crystal	symmetry	system	theory	result
V2WC3	P-62c	(10-10) surface, 8.5 Å film	DFT (PBEsol)	surface energy γ 3.17 J/m^2
As$_3$P	Cm, No. 8	-	PBE+D3(BJ)	calculated density 5.120 g cm⁻³; average nearest-neighbour interatomic distance 2.401 angstrom; lattice parameter a 10.67 angstrom; unit-cell parameter b 3.647 angstrom; cell length c 4.264 angstrom; conventional unit cell angle β 90.78 deg
B2 CaCd	Pm-3m	(110) surface, 13.3 Å film	DFT (PBEsol)	surface energy γ 0.70 J/m^2
Ti3W3Al2C4	P-3m1	Hf substituting for W (3-fold site), 11.1% Hf	DFT (PBEsol)	mean density of states in a window of roughly ±0.4 eV centred on E$_F$ 0.386 states/eV per atom
In$_3$NPSb	P3m1, No. 156	-	DFT (PBEsol)	lattice parameter a 4.034 angstrom; cell length c 10.41 angstrom; calculated density 5.787 g cm⁻³; average nearest-neighbour interatomic distance 2.398 angstrom; shortest interatomic distance d$_{min}$ 2.129 angstrom
inverse spinel cadmium indium oxide	Imma, No. 74	neutral vacancy on the In sublattice (V$_\text{In}$) (6-fold site), 28-atom cell, from the pure elements	DFT (PBEsol)	defect formation energy 8.27 eV
AgZr	R$\bar{3}$m, No. 166	neutral Ag-on-Zr antisite defect (Ag$_\text{Zr}$), 32-atom cell, Zr-rich	DFT (PBEsol)	defect formation energy -0.14 eV
double perovskite AlH$_6$K$_2$Na	-	-	DFT-LDA	cell volume per atom 11.6 Å^3/atom
AgBr$_2$Na	R$\bar{3}$m, No. 166	Se dopant on a Br site (Se$_\text{Br}$), 1 in 14	PW91	calculated widest band gap in the vicinity of the Fermi level 2.052 eV; calculated highest occupied to lowest unoccupied eigenvalue gap 0.000 eV
Al$_2$NbNi	I$\bar{4}$m2, No. 119	(1 0 0) face, 9.4 Å film	DFT (r2SCAN)	mean density of states in a window of roughly ±0.2 eV centred on E$_F$ 0.745 states/eV per atom
Co$_2$Mn	P$\bar{3}$m1, No. 164	-	PET-OMat-S (machine-learned potential)	ΔE$_f$ 0.07 eV/atom
Cu$_4$RbS$_3$	P4/mmm, No. 123	neutral Cu self-interstitial (Cu$_\text{i}$), 32-atom cell	DFT (PBEsol)	maximum host-atom displacement 0.341 angstrom